DFT results

H/Si(110) at a coverage of one H on every top-layer Si atom, etch step (*Si)(*SiH)2Si• + BCl3(g) → (*Si)(*SiH)2SiCl + BCl2(g) (the dangling bond taking Cl from BCl3), 1.25 nm² cell
functional: transition-state theory on HSE06-D3(BJ)//r²SCAN+rVV10
remark: this method missed its lab check on barriers; semilocal DFT tends to lower or remove radicals' barriers; the products lie above the transition state
log10 of the forward rate per vacant site (s⁻¹) from the gas at a reactant partial pressure of 1 Torr and 25 °C: -10.0
log10 of the forward rate per vacant site (s⁻¹) from the gas at a reactant partial pressure of 1 Torr and 250 °C: -4.7
log10 of the forward rate per vacant site (s⁻¹) from the gas at a reactant partial pressure of 1 Torr and 600 °C: -1.7
decadic logarithm of the barrier-crossing rate constant in s⁻¹ from the adsorbed state at 25 °C: -4.7
decadic logarithm of the barrier-crossing rate constant in s⁻¹ from the adsorbed state at 250 °C: 2.7
decadic logarithm of the barrier-crossing rate constant in s⁻¹ from the adsorbed state at 600 °C: 6.7